## Sr₂In₂O₅ [P4/mmm]
HSE06 results
crystallographic density Dx: 5.875 g cm⁻³
average nearest-neighbor distance: 2.231 Å
cell parameter a: 4.135 Å
cell length c: 8.017 Å
average first-shell bond length around the Sr site: 2.898 Å

## Ge4S2Se5Te [P3m1]
r2SCAN+rVV10 results
crystallographic density Dx: 5.348 g cm⁻³
average nearest-neighbor distance: 2.541 Å
cell parameter a: 3.558 Å
cell length c: 24.84 Å
⟨d⟩ from the Ge site to its 6 NNs: 2.563 Å

## Al₃PAs₂ [Imm2]
r2SCAN results
crystallographic density Dx: 3.283 g cm⁻³
average nearest-neighbor distance: 2.403 Å
cell parameter a: 3.969 Å
lattice parameter b: 11.90 Å
cell length c: 5.607 Å
⟨d⟩ from the Al site to its 4 NNs: 2.430 Å

## full-Heusler TaFe₂Al, +2.4% biaxial strain in the (110) plane
r2SCAN results
crystallographic density Dx: 10.17 g cm⁻³
average nearest-neighbor distance: 2.537 Å
shortest Ta–X distance (X in the first shell): 2.539 Å
d_max from Ta to its first coordination shell: 2.599 Å
lattice strain perpendicular to the (110) planes: -1.387 %

## RbLiMg₃O₄ [Cm]
HSE06 results
crystallographic density Dx: 3.337 g cm⁻³
average nearest-neighbor distance: 2.059 Å
cell parameter a: 11.42 Å
lattice parameter b: 3.439 Å
cell length c: 8.031 Å
cell angle beta (conventional cell): 133.6 deg

## PbGe [Cm]
PBEsol results
crystallographic density Dx: 8.346 g cm⁻³
average nearest-neighbor distance: 2.694 Å
cell parameter a: 15.61 Å
lattice parameter b: 4.424 Å
cell length c: 7.281 Å
cell angle beta (conventional cell): 117.7 deg

## LaHf₂Cu₃In₆ [C2/m]
r2SCAN results
crystallographic density Dx: 9.164 g cm⁻³
average nearest-neighbor distance: 2.933 Å
cell parameter a: 10.72 Å
lattice parameter b: 6.177 Å
cell length c: 7.526 Å
cell angle beta (conventional cell): 90.16 deg

## Ge₂SnS₂Se [P3m1]
PBEsol results
crystallographic density Dx: 5.211 g cm⁻³
average nearest-neighbor distance: 2.665 Å
cell parameter a: 3.900 Å
cell length c: 9.847 Å
⟨d⟩ from the Ge site to its 6 NNs: 2.736 Å

## CsKBe₂Br₆ [Cm]
HSE06 results
crystallographic density Dx: 3.224 g cm⁻³
average nearest-neighbor distance: 2.429 Å
cell parameter a: 14.92 Å
lattice parameter b: 7.479 Å
cell length c: 6.181 Å
cell angle beta (conventional cell): 90.04 deg

## V3IrRh2 [C2/m]
r2SCAN results
crystallographic density Dx: 11.31 g cm⁻³
average nearest-neighbor distance: 2.626 Å
cell parameter a: 8.206 Å
lattice parameter b: 3.861 Å
cell length c: 5.288 Å
cell angle beta (conventional cell): 105.0 deg

## Cd4SnS3Se2 [Imm2]
PBEsol results
crystallographic density Dx: 6.389 g cm⁻³
average nearest-neighbor distance: 2.743 Å
cell parameter a: 3.936 Å
lattice parameter b: 5.542 Å
cell length c: 19.60 Å
⟨d⟩ from the Cd site to its 6 NNs: 2.766 Å

## Ca₂AuMg [P4/mmm]
r2SCAN results
crystallographic density Dx: 4.757 g cm⁻³
average nearest-neighbor distance: 3.247 Å
cell parameter a: 5.218 Å
cell length c: 3.864 Å
⟨d⟩ from the Mg site to its 8 NNs: 3.247 Å

## AgAuCu₂Sn₈ [I4/mmm]
r2SCAN results
crystallographic density Dx: 8.019 g cm⁻³
average nearest-neighbor distance: 2.822 Å
cell parameter a: 6.562 Å
cell length c: 13.29 Å
⟨d⟩ from the Ag site to its 8 NNs: 2.908 Å

## BaCdCO₃F₂ [P6₃/m]
r2SCAN results
crystallographic density Dx: 5.404 g cm⁻³
average nearest-neighbor distance: 1.817 Å
cell parameter a: 4.965 Å
cell length c: 10.01 Å
⟨d⟩ from the Cd site to its 5 NNs: 2.258 Å

## Ba₃Pd₃Zn₃GaSi₂ [Cm]
r2SCAN results
crystallographic density Dx: 6.119 g cm⁻³
average nearest-neighbor distance: 2.704 Å
cell parameter a: 7.574 Å
lattice parameter b: 13.12 Å
cell length c: 6.286 Å
cell angle beta (conventional cell): 113.7 deg

## Al₅Sb₃Se₃ [Pmm2]
r2SCAN results
crystallographic density Dx: 3.914 g cm⁻³
average nearest-neighbor distance: 2.472 Å
cell parameter a: 4.167 Å
lattice parameter b: 12.47 Å
cell length c: 6.020 Å
⟨d⟩ from the Sb site to its 4 NNs: 2.645 Å

## Cs₂NaLiSe₂ [P-4m2]
r2SCAN results
crystallographic density Dx: 3.965 g cm⁻³
average nearest-neighbor distance: 3.120 Å
average distance d_avg from Na to the 4 nearest atoms: 2.840 Å
average distance d_avg from Li to the 4 nearest atoms: 2.840 Å

## Ta₂ZrSi₃C₆ [P3m1]
r2SCAN results
crystallographic density Dx: 6.703 g cm⁻³
average nearest-neighbor distance: 1.973 Å
cell parameter a: 3.244 Å
cell length c: 16.56 Å
⟨d⟩ from the Zr site to its 4 NNs: 2.153 Å

## CdHg3S4 [P-43m]
HSE06 results
crystallographic density Dx: 6.765 g cm⁻³
average nearest-neighbor distance: 2.555 Å
cell parameter a: 5.913 Å
⟨d⟩ from the Cd site to its 4 NNs: 2.550 Å

## Cu3Au-type VIr₃, +3% uniaxial strain along [001]
r2SCAN results
crystallographic density Dx: 18.60 g cm⁻³
average nearest-neighbor distance: 2.672 Å
shortest Ir–X distance (X in the first shell): 2.672 Å
d_max from Ir to its first coordination shell: 2.724 Å
average Poisson strain: -0.816 %

## Sr3CaS3O [Amm2]
r2SCAN results
crystallographic density Dx: 3.490 g cm⁻³
average nearest-neighbor distance: 2.634 Å
cell parameter a: 4.174 Å
lattice parameter b: 11.27 Å
cell length c: 8.401 Å
average distance d_avg from O to the 6 nearest atoms: 2.868 Å

## WSn2S5Te [P3m1]
r2SCAN+D3(BJ) results
crystallographic density Dx: 5.986 g cm⁻³
average nearest-neighbor distance: 2.601 Å
cell parameter a: 3.422 Å
cell length c: 19.40 Å
average first-shell bond length around the Sn site: 2.548 Å

## ZrSn₃O₈ [Pmmm]
r2SCAN results
crystallographic density Dx: 6.442 g cm⁻³
average nearest-neighbor distance: 2.071 Å
cell parameter a: 3.215 Å
lattice parameter b: 6.774 Å
cell length c: 6.810 Å

## TaOBr2I [C2/m]
r2SCAN+D3(BJ) results
crystallographic density Dx: 5.721 g cm⁻³
average nearest-neighbor distance: 2.326 Å
cell parameter a: 14.04 Å
lattice parameter b: 3.835 Å
cell length c: 12.10 Å
cell angle beta (conventional cell): 120.5 deg